## HfO5W in Pm, +1.5% biaxial strain in the (100) plane, other dimensions held
SevenNet-0 (machine-learned potential) results
elastic strain energy: 6.875 meV atom⁻¹
mean in-plane stress (negative in compression): 5.058 GPa